bare cubic TaN(100), distorted, surface N atom (bonded to 5 Ta, and to Si of the adsorbate; 0.1 Å above the adsorbate-free surface's top heavy atom) beside intact adsorbed Si(OEt)4, coverage 0.65 per nm² by r2SCAN on r2SCAN+rVV10 geometries (remark: the thin slab distorts; the surface is metastable, as it has a lower form) -> Bader charge of N (ground state) -1.85 e, Bader charge of N (with the core hole, counting its charge) -1.53 e
β-Si3N4(0001) with 6.0 Si-H and 6.0 NH per nm², surface N atom (bonded to 2 Si, and to O of the adsorbate; 0.3 Å above the adsorbate-free surface's top heavy atom) beside reacted O3 (split into OH (with H from the slab, on Si), O (on Si) and O (on N)), coverage 0.67 per nm² by r2SCAN on r2SCAN+rVV10 geometries (remark: other products may be lower; less sure, as electrons probably drifted into a level that the hole pulls down) -> Bader charge of N (with the core hole, counting its charge) -0.91 e
Ru(0001) surface with a monolayer of hydrogen adsorbed at fcc hollow sites, N atom (bonded to 2 C and Si; N-C 1.48 Å, N-Si 1.77 Å) of intact adsorbed SiH2(NEt2)2, coverage 0.63 per nm² by r2SCAN on r2SCAN+rVV10 geometries (remark: at best metastable, as a reacted form is lower) -> Bader charge of N (ground state) -1.46 e, Bader charge of N (with the core hole, counting its charge) -1.31 e, adsorbate's gain of Bader electrons with the core hole (which overstates the charge transfer) 0.59
single N atom inserted into amorphous Ru37Ta37N26, in one cell, at the most stable site, with nearby atoms Ta 2.05, Ta 2.05, Ta 2.09, Ru 2.17 Å away by DFT (r2SCAN) (remark: a learned potential made the glass) -> Bader charge of N -1.45 e, rough partial volume of N 0.8 Å³, largest displacement of a host atom (one of Ta) 0.38 Å
bare r-TiO2(110) (rutile phase), N atom (in C6H18HfN3; bonded to 2 C and Hf, and to Ti of the surface; one of 2 alike) of reacted Hf(NMe2)4 (split into C6H18HfN3 (on O and Ti) and C2H6N (on Ti)), coverage 0.87 per nm² by r2SCAN on r2SCAN+rVV10 geometries (remark: other products may be lower) -> Bader charge of N (ground state) -1.30 e, Bader charge of N (with the core hole, counting its charge) -1.21 e, adsorbate's gain of Bader electrons with the core hole (which overstates the charge transfer) 0.28, range of the initial-state N 1s shifts over the like atoms (highest less lowest) 0.06 eV
clean AlN(10-10) surface, N atom (bonded to H and 2 Si, and to Al of the surface; donating an H bond to N) of intact adsorbed SiMe3(NHSiMe3), coverage 0.59 per nm² by r2SCAN on r2SCAN+rVV10 geometries (remark: at best metastable, as a reacted form is lower) -> Bader charge of N (ground state) -2.09 e, Bader charge of N (with the core hole, counting its charge) -1.68 e, adsorbate's gain of Bader electrons with the core hole (which overstates the charge transfer) 0.19
wurtzite GaN (space group P63mc), Ca on Ga's site next to S on N's site, charge 0 by DFT (r2SCAN) -> Bader charge of N (mean over 3 atoms 2.6 Å from the defect's centre) -1.67 e, Bader charge of Ga (mean over 3 atoms 2.9 Å from the defect's centre) 1.55 e, Bader charge of N (one atom 3.8 Å from the defect's centre) -1.63 e, Bader charge of Ga (mean over 3 atoms 3.9 Å from the defect's centre) 1.59 e, Bader charge of N (mean over 3 atoms 4.3 Å from the defect's centre) -1.61 e, Bader charge of Ga (one atom 4.5 Å from the defect's centre) 1.63 e
clean InAs(110) surface, N atom (in H3N2; bonded to H and N, and to In of the surface) of the adsorbed product of the step N2H4 → NHNH2* + H* (N2H4 dissociates at a bond to H), coverage 0.64 per nm² by r2SCAN on r2SCAN+rVV10 geometries (remark: the product may have lower forms) -> Bader charge of N (ground state) -0.89 e, Bader charge of N (with the core hole, counting its charge) -0.87 e, adsorbate's gain of Bader electrons with the core hole (which overstates the charge transfer) 0.44
hydroxyl-terminated hexagonal La2O3(0001) with a surface OH density of 10.0 nm⁻², N atom (in C6H19N3OTa; bonded to 2 C and Ta) of the adsorbed product of the step O-Ta(NMe2)4* + H2O → O-Ta(NMe2)3(OH)* + HNMe2 (earlier: Ta(NMe2)5 binds at O-H and loses NMe2 as HNMe2), coverage 0.83 per nm² by r2SCAN on r2SCAN+rVV10 geometries (remark: one of several forms of this termination; the surface is metastable, as it has a lower form; the product may have lower forms; a little less sure, as it converged slowly) -> Bader charge of N (with the core hole, counting its charge) -1.19 e, adsorbate's gain of Bader electrons with the core hole (which overstates the charge transfer) 0.21
bare NiSi(010), in the setting Pnma, whose b is the shortest axis, N atom (in C6H18N3Sn; bonded to 2 C and Sn, and to Si of the surface; N-C 1.49 Å, N-Sn 2.30 Å, N-surface Si 1.89 Å) of reacted Sn(NMe2)4 (split into C6H18N3Sn (on Ni and Si) and C2H6N (on Si)), coverage 0.44 per nm² by r2SCAN on r2SCAN+rVV10 geometries (remark: the thin slab distorts; the surface is metastable, as it has a lower form; other products may be lower) -> Bader charge of N (ground state) -1.46 e, Bader charge of N (with the core hole, counting its charge) -1.30 e, adsorbate's gain of Bader electrons with the core hole (which overstates the charge transfer) 0.50
cubic In2O3, titanium-for-indium substitution neighboring a nitrogen-for-oxygen substitution (Ti_{In}–N_{O}), charge +2, on the In site with 6 O at 2.13 to 2.23 Å, atom: N with 1 O at 1.51 Å, 1 Ti at 1.93 Å and 2 In at 2.36 Å, part of the defect by DFT (r2SCAN) -> Bader charge of N (ground state) -0.84 e
clean Ge(100)-p(2×2) surface with asymmetric dimers, N atom (bonded to 2 C and Zr; one of 2 alike) of intact adsorbed Zr(NMe2)4, coverage 0.78 per nm² by r2SCAN on r2SCAN+rVV10 geometries -> Bader charge of N (ground state) -1.27 e, Bader charge of N (with the core hole, counting its charge) -1.20 e, adsorbate's gain of Bader electrons with the core hole (which overstates the charge transfer) 0.34
bare Mo(110) surface, N atom (bonded to 2 H and C, and to Mo of the surface) of intact adsorbed tBuNH2, coverage 0.89 per nm² by r2SCAN on r2SCAN+rVV10 geometries -> Bader charge of N (ground state) -1.22 e, Bader charge of N (with the core hole, counting its charge) -1.31 e, adsorbate's gain of Bader electrons with the core hole (which overstates the charge transfer) 0.47
Si0.5Ge0.5(100)-(2×1), with one H on each dimer atom, N atom (in C6H18N3Ti; bonded to 2 C and Ti; one of 3 alike) of the adsorbed product of the step Si-H* + Ti(NMe2)4 → Si-Ti(NMe2)3* + HNMe2, coverage 0.82 per nm² by r2SCAN on r2SCAN+rVV10 geometries (remark: one random arrangement of the alloy; the product may have lower forms) -> Bader charge of N (ground state) -1.25 e, Bader charge of N (with the core hole, counting its charge) -1.19 e, adsorbate's gain of Bader electrons with the core hole (which overstates the charge transfer) 0.26, range of the initial-state N 1s shifts over the like atoms (highest less lowest) 0.05 eV